Formula  Space group  Case  Functional  Remark  Result
Lu2ZnNi2  #71  -  HISS  -  mean atomic volume 17 Å³/atom
Co2Pd3  #12  -  PBEsol+DMFT  -  largest paramagnetic-state d-shell local moment at long times 1.847 μB; max. instantaneous d moment 1.972 μB
Cs2PtBi2  #63  -  HSE06  -  CBM effective mass 0.26 m₀
Mn3Co3Ni2  #71  biaxially strained by +2% in the (100) plane  HSE06  -  magnetic moment per atom 2.1 Bohr magnetons per atom
TiMo3Se7Te  #156  -  r²SCAN+D3(BJ)  -  DOS within ~0.4 eV of EF 0.186 states/eV per atom
CdAl2SnO6  P-3m1  -  MACE-MPA-0+D3(BJ) (machine-learned potential)  -  formation enthalpy -2.2 eV atom⁻¹
Fe5PtPdNi  #71  -  EAM (force field)  -  compression modulus 149 GPa
Kr  #225  biaxially strained by +1% in the (111) plane  HSE06+D3  doubtful  mh* (harmonic average over directions) 2.972 m₀
CaTiN2  #59  -  r2SCAN  -  Hill shear modulus 59.15 GPa; Hill Young's modulus EH 154.1 GPa; Poisson's ratio (Voigt–Reuss–Hill average) 0.303; polycrystalline longitudinal sound velocity 7.632 km/s; transverse sound velocity vt of the polycrystalline aggregate 4.060 km/s
MgSn4Se5  #87  -  HSE06  -  formation enthalpy -0.6 eV atom⁻¹
Ga4N3P  Amm2  -  PET-OMat-S (machine-learned potential)  -  mean atomic volume 14 Å³/atom
ordered Mg0.25Zn0.75Pt  #139  biaxially strained by +1.2% in the (100) plane  SOGGA  -  mean atomic volume 14 Å³/atom